First-principles data

Task: estimate the r2SCAN result for Zr on Al's site in MgAl2O4 spinel in Fd-3m (remark: the spin is unsure).
Answer: number of unpaired electrons per defect of charge +1 0.0, number of unpaired electrons per defect of charge 0 1, number of unpaired electrons per defect of charge -1 2, local magnetic moment on the Zr atom in charge state 0, within its PAW sphere 0.65 μB and local magnetic moment on the Zr atom in charge state -1, within its PAW sphere 1.12 μB

Q: What does r2SCAN+rVV10 give for Ir on Cd's site in wurtzite CdS in P63mc (remark: the spin is unsure)?
A: The number of unpaired electrons per defect of charge +3 is 0.0, the number of unpaired electrons per defect of charge +2 is 1, the number of unpaired electrons per defect of charge +1 is 2, the number of unpaired electrons per defect of charge 0 is 3, the local magnetic moment on the Ir atom in charge state +2, within its PAW sphere is 0.50 μB and the local magnetic moment on the Ir atom in charge state +1, within its PAW sphere is 1.11 μB.

Task: estimate the r2SCAN result for a substitutional Hf impurity at the In site (HfIn) in InAl₃P₄ in P4̄3m, No. 215 (chemically ordered alloy).
Answer: number of unpaired electrons per defect of charge +1 0.0 and number of unpaired electrons per defect of charge 0 1

Task: estimate the r2SCAN result for an Ar interstitial (Arᵢ) in ScAl₇N₈ in Cm, No. 8 (chemically ordered alloy) (remark: the spin is unsure; a lower state may be missing).
Answer: number of unpaired electrons per defect of charge +1 1, number of unpaired electrons per defect of charge 0 0.0 and local magnetic moment on the Ar atom in charge state +1, within its PAW sphere 0.13 μB

Task: estimate the r2SCAN+rVV10 result for a substitutional Ga impurity at the Mg site (GaMg) in MgZnSe₂ in P4̄m2, No. 115 (chemically ordered alloy).
Answer: number of unpaired electrons per defect of charge +1 0.0 and number of unpaired electrons per defect of charge 0 1

Task: estimate the r2SCAN result for a substitutional Ce impurity at the Ga site (CeGa) in zinc-blende gallium phosphide.
Answer: number of unpaired electrons per defect of charge +1 0.0, number of unpaired electrons per defect of charge 0 1 and local magnetic moment on the Ce atom in charge state 0, within its PAW sphere 0.95 μB

Task: estimate the r2SCAN result for a substitutional Ni impurity at the Al site (NiAl) in Al₈SbAs₇ in F4̄3m, No. 216 (ordered alloy, 16e site, first shell of 3 As and 1 Sb atoms, mean neighbour distance 2.49 Å).
Answer: number of unpaired electrons per defect of charge -1 2 and local magnetic moment on the Ni atom in charge state -1, within its PAW sphere 1.14 μB

Task: estimate the r2SCAN result for a Co interstitial (Coᵢ) in hafnia in P4₂/nmc, No. 137 (remark: a lower state may be missing).
Answer: number of unpaired electrons per defect of charge +7 2, number of unpaired electrons per defect of charge +6 1, number of unpaired electrons per defect of charge +5 0.0, number of unpaired electrons per defect of charge +3 0.0, number of unpaired electrons per defect of charge +2 3 and number of unpaired electrons per defect of charge +1 2

Task: estimate the r2SCAN+rVV10 result for a substitutional Cr impurity at the As site (CrAs) in monoclinic arsenic selenide in P2₁/c, No. 14 (site 4e (3 × Se, mean bond length 2.42 Å)).
Answer: number of unpaired electrons per defect of charge 0 3, number of unpaired electrons per defect of charge -1 4, local magnetic moment on the Cr atom in charge state 0, within its PAW sphere 2.88 μB and local magnetic moment on the Cr atom in charge state -1, within its PAW sphere 3.32 μB

Task: estimate the r2SCAN result for Ir on Pb's site in Pb2ZrTiO6 in R3m (on the 3a site with 9 O neighbours at a mean 2.77 Å) (remark: a lower state may be missing; the spin is unsure).
Answer: number of unpaired electrons per defect of charge +4 3, number of unpaired electrons per defect of charge +2 3, number of unpaired electrons per defect of charge +1 2, number of unpaired electrons per defect of charge 0 1, number of unpaired electrons per defect of charge -1 0.0 and local magnetic moment on the Ir atom in charge state +4, within its PAW sphere 1.41 μB

Q: What does r2SCAN give for Ir on Ce's site in ceria (CeO2) in Fm-3m (remark: the spin is unsure)?
A: The number of unpaired electrons per defect of charge +6 is 3, the number of unpaired electrons per defect of charge +5 is 0.0, the number of unpaired electrons per defect of charge +3 is 2, the number of unpaired electrons per defect of charge +1 is 0.0, the number of unpaired electrons per defect of charge 0 is 1 and the number of unpaired electrons per defect of charge -1 is 0.0.

Task: estimate the r2SCAN result for an As interstitial (Asᵢ) in InAlP₂ in P4̄m2, No. 115 (remark: the spin is unsure; a lower state may be missing).
Answer: number of unpaired electrons per defect of charge +3 0.0, number of unpaired electrons per defect of charge +1 0.0, number of unpaired electrons per defect of charge 0 1, number of unpaired electrons per defect of charge -1 0.0 and local magnetic moment on the As atom in charge state 0, within its PAW sphere 0.18 μB

Q: What does r2SCAN give for a substitutional vanadium impurity at the Ti site in cubic STO in Pm3̄m, No. 221?
A: The number of unpaired electrons per defect of charge +1 is 0.0, the number of unpaired electrons per defect of charge 0 is 1, the number of unpaired electrons per defect of charge -1 is 2, the number of unpaired electrons per defect of charge -2 is 3, the local magnetic moment on the V atom in charge state 0, within its PAW sphere is 0.90 μB and the local magnetic moment on the V atom in charge state -1, within its PAW sphere is 1.56 μB.

Task: estimate the r2SCAN result for interstitial Ni in ZrSiO4 in I41/amd (remark: a lower state may be missing).
Answer: number of unpaired electrons per defect of charge +3 1, number of unpaired electrons per defect of charge +2 2, number of unpaired electrons per defect of charge +1 1, number of unpaired electrons per defect of charge 0 0.0, number of unpaired electrons per defect of charge -2 0.0 and local magnetic moment on the Ni atom in charge state +3, within its PAW sphere 0.84 μB

Task: estimate the r2SCAN result for a substitutional Ir impurity at the Pb site (IrPb) in tetragonal PTO (remark: the spin is unsure).
Answer: number of unpaired electrons per defect of charge +3 0.0, number of unpaired electrons per defect of charge +2 3, number of unpaired electrons per defect of charge +1 2, number of unpaired electrons per defect of charge 0 1, number of unpaired electrons per defect of charge -1 0.0 and local magnetic moment on the Ir atom in charge state +2, within its PAW sphere 1.84 μB

Q: What does r2SCAN+rVV10 give for a B interstitial (Bᵢ) in Ge₄SeS₃ in P1̄, No. 2 (chemically ordered alloy) (remark: the spin is unsure; a lower state may be missing)?
A: The number of unpaired electrons per defect of charge +3 is 0.0, the number of unpaired electrons per defect of charge +2 is 1, the number of unpaired electrons per defect of charge +1 is 0.0, the number of unpaired electrons per defect of charge -1 is 0.0, the number of unpaired electrons per defect of charge -2 is 1 and the number of unpaired electrons per defect of charge -3 is 0.0.

Q: What does r2SCAN give for a substitutional K impurity at the In site (KIn) in InAl₃As₄ in P4̄3m, No. 215 (chemically ordered alloy) (remark: the spin is unsure)?
A: The number of unpaired electrons per defect of charge 0 is 2, the number of unpaired electrons per defect of charge -1 is 1, the number of unpaired electrons per defect of charge -2 is 0.0 and the local magnetic moment on the K atom in charge state 0, within its PAW sphere is 0.08 μB.

Task: estimate the r2SCAN result for a substitutional Pd impurity at the Ga site (PdGa) in GaAl₇N₈ in Cm, No. 8 (chemically ordered alloy) (remark: the spin is unsure).
Answer: number of unpaired electrons per defect of charge +2 1, number of unpaired electrons per defect of charge +1 2, number of unpaired electrons per defect of charge 0 3, number of unpaired electrons per defect of charge -1 2, number of unpaired electrons per defect of charge -2 1 and number of unpaired electrons per defect of charge -3 0.0

Q: What does r2SCAN+rVV10 give for a substitutional F impurity at the Se site (FSe) in cristobalite-like germanium diselenide in I4̄2d, No. 122?
A: The number of unpaired electrons per defect of charge -3 is 0.0.

Task: estimate the r2SCAN+rVV10 result for a Ta interstitial (Taᵢ) in Al₂SbAs in P4̄m2, No. 115 (chemically ordered alloy) (remark: the spin is unsure; a lower state may be missing).
Answer: number of unpaired electrons per defect of charge +2 3, number of unpaired electrons per defect of charge +1 2, number of unpaired electrons per defect of charge 0 1, local magnetic moment on the Ta atom in charge state +2, within its PAW sphere 1.51 μB, local magnetic moment on the Ta atom in charge state +1, within its PAW sphere 0.97 μB and local magnetic moment on the Ta atom in charge state 0, within its PAW sphere 0.56 μB

Q: What does r2SCAN+rVV10 give for a substitutional Ni impurity at the Bi site (NiBi) in BiSbTe₃ in P2/m, No. 10 (chemically ordered alloy)?
A: The number of unpaired electrons per defect of charge -1 is 2, the number of unpaired electrons per defect of charge -3 is 0.0 and the local magnetic moment on the Ni atom in charge state -1, within its PAW sphere is 1.22 μB.

Q: What does r2SCAN give for Pd on Y's site in rhombohedral YOF in R-3m (remark: the spin is unsure)?
A: The number of unpaired electrons per defect of charge +1 is 2, the number of unpaired electrons per defect of charge 0 is 1, the number of unpaired electrons per defect of charge -1 is 0.0, the number of unpaired electrons per defect of charge -2 is 1, the number of unpaired electrons per defect of charge -3 is 0.0 and the local magnetic moment on the Pd atom in charge state +1, within its PAW sphere is 0.95 μB.

Task: estimate the r2SCAN result for Co on Zn's site in MgZn7Se8 in F-43m (an ordered alloy, on the 4b site with 4 Se neighbours at a mean 2.47 Å).
Answer: number of unpaired electrons per defect of charge 0 3, number of unpaired electrons per defect of charge -1 2, local magnetic moment on the Co atom in charge state 0, within its PAW sphere 2.44 μB and local magnetic moment on the Co atom in charge state -1, within its PAW sphere 1.88 μB

Task: estimate the r2SCAN+rVV10 result for a Cr interstitial (Crᵢ) in GaAlSb₂ in P4̄m2, No. 115 (chemically ordered alloy) (remark: a lower state may be missing).
Answer: number of unpaired electrons per defect of charge +1 5 and local magnetic moment on the Cr atom in charge state +1, within its PAW sphere 3.70 μB

Task: estimate the r2SCAN result for a substitutional Cd impurity at the Nb site (CdNb) in trigonal lithium niobate (remark: the spin is unsure).
Answer: number of unpaired electrons per defect of charge +3 2, number of unpaired electrons per defect of charge +2 1, number of unpaired electrons per defect of charge +1 0.0, number of unpaired electrons per defect of charge -2 1, number of unpaired electrons per defect of charge -3 0.0 and local magnetic moment on the Cd atom in charge state +3, within its PAW sphere 0.02 μB

Q: What does r2SCAN give for a Si interstitial (Siᵢ) in Al₇BN₈ in Cm, No. 8 (chemically ordered alloy) (remark: the spin is unsure; a lower state may be missing)?
A: The number of unpaired electrons per defect of charge +2 is 0.0, the number of unpaired electrons per defect of charge +1 is 1, the number of unpaired electrons per defect of charge -1 is 1, the number of unpaired electrons per defect of charge -2 is 0.0, the local magnetic moment on the Si atom in charge state +1, within its PAW sphere is -0.01 μB and the local magnetic moment on the Si atom in charge state -1, within its PAW sphere is -0.01 μB.

Task: estimate the r2SCAN result for a substitutional Ba impurity at the In site (BaIn) in wurtzite indium nitride in P6₃mc, No. 186.
Answer: number of unpaired electrons per defect of charge 0 1 and local magnetic moment on the Ba atom in charge state 0, within its PAW sphere 0.04 μB

Task: estimate the r2SCAN+rVV10 result for interstitial Mn in In4AsP3 in P-43m (an ordered alloy) (remark: a lower state may be missing).
Answer: number of unpaired electrons per defect of charge +2 5 and local magnetic moment on the Mn atom in charge state +2, within its PAW sphere 4.15 μB

Task: estimate the r2SCAN result for a Mo interstitial (Moᵢ) in rhombohedral BTO (remark: the spin is unsure; a lower state may be missing; the guest may have taken a host atom's site).
Answer: number of unpaired electrons per defect of charge +6 0.0, number of unpaired electrons per defect of charge +5 1, number of unpaired electrons per defect of charge +4 2, number of unpaired electrons per defect of charge +3 3, local magnetic moment on the Mo atom in charge state +5, within its PAW sphere 0.05 μB and local magnetic moment on the Mo atom in charge state +4, within its PAW sphere 0.70 μB

Q: What does r2SCAN give for Co on Si's site in Si2CN4 in Aea2?
A: The number of unpaired electrons per defect of charge 0 is 5, the number of unpaired electrons per defect of charge -1 is 4, the number of unpaired electrons per defect of charge -2 is 3, the local magnetic moment on the Co atom in charge state 0, within its PAW sphere is 2.98 μB, the local magnetic moment on the Co atom in charge state -1, within its PAW sphere is 2.85 μB and the local magnetic moment on the Co atom in charge state -2, within its PAW sphere is 2.52 μB.

Task: estimate the r2SCAN result for a F interstitial (Fᵢ) in cubic dysprosia (remark: a lower state may be missing).
Answer: number of unpaired electrons per defect of charge +1 0.0

Q: What does r2SCAN give for a Ni interstitial (Niᵢ) in rutile magnesium fluoride in P4₂/mnm, No. 136 (remark: a lower state may be missing)?
A: The number of unpaired electrons per defect of charge +2 is 2, the number of unpaired electrons per defect of charge +1 is 1, the number of unpaired electrons per defect of charge 0 is 0.0, the number of unpaired electrons per defect of charge -1 is 1, the number of unpaired electrons per defect of charge -2 is 0.0 and the local magnetic moment on the Ni atom in charge state +2, within its PAW sphere is 1.72 μB.